First-principles data

| crystal | symmetry | functional | volume [Å^3/atom] |
|---|---|---|---|
| wurtzite gallium(III) antimonide | P6_3mc | MACE-MPA-0 (machine-learned potential) | 30 |